Computed values

DFT-PBEsol gives cubic GaNbO4 (gallium niobate) (F-43m) a ν_H of 0.412, an isotropic aggregate V_P of 6.745 km s⁻¹, a shear sound speed (polycrystalline) of 2.609 km s⁻¹ and a θ_D from elastic constants of 301.2 K.
DFT (LDA) predicts that tetragonal RbCdP (P4/nmm) has a mean atomic volume of 25.4 A^3/atom.
DFT-HSE06 gives trigonal C7Ge4Si (P3m1) a computed band-gap energy of 0.00 eV.
HSEsol predicts that tetragonal Nb2TiNi (P4mm) has a near-Fermi-level density of states (DOS, window half-width ≈ 0.2 eV) of 0.570 states/eV per atom.
DFT-HSE06 predicts that trigonal InSb3N2As2 (P3m1) (remark: without LO-TO splitting) has a maximum zone-center phonon frequency (no LO-TO splitting) of 566 1/cm.
r²SCAN+SOC predicts that ZrAuZn (P63/mmc) has a near-Fermi-level density of states (DOS, window half-width ≈ 0.2 eV) of 0.446 states/eV per atom.
DFT-HSE06 gives rhombohedral Ba4N2FI (R-3m) a bulk elastic modulus of 43 GPa.
DFT (LDA) predicts that rhombohedral CsAgBr2 (R-3m) has a bulk elastic modulus of 39 GPa.
DFT-r2SCAN gives rhombohedral Ga2NP (R3m) (-1% uniaxial strain along [1-100]) a mean atomic volume of 15.5 A^3/atom.
SCAN predicts that chalcopyrite cadmium germanium arsenide (+3% uniaxial strain along [110], other dimensions held) has a strain energy of 6.882 meV/atom and a tension-positive uniaxial stress of 3.000 GPa.
DFT-PBEsol gives monoclinic Be2Ge2P3As (C2) (remark: doubtful) an ε(0) of 12.5.
DFT-r2SCAN predicts that cubic Zr8CN (Fm-3m) has an E_form of -0.57 eV atom⁻¹.
DFT-PBEsol predicts that rhombohedral FrKBr2 (R-3m) has an elastic modulus C13 of 11.11 GPa, an elastic modulus C33 of 19.88 GPa, an elastic modulus C44 of 10.65 GPa, a ν_H of 0.294, an isotropic aggregate V_P of 2.281 km s⁻¹ and a shear sound speed (polycrystalline) of 1.232 km s⁻¹.
DFT-PBEsol predicts that monoclinic CsKAuP (P2_1/m) (at 1 GPa) (remark: doubtful) has an ε(0) of 12.9.
DFT-r2SCAN gives tetragonal Co2Pt3Cu (P4/mmm) a near-Fermi-level density of states (DOS, window half-width ≈ 0.4 eV) of 0.733 states/eV per atom, a spin polarization near the Fermi level of -51.85 % and a maximum spin magnetic moment on a single atom of 2.200 μ_B.
DFT-PBEsol gives tetragonal SrRh2B2N (I4/mmm) (at 5 GPa) a near-Fermi-level density of states (DOS, window half-width ≈ 0.2 eV) of 0.254 states/eV per atom.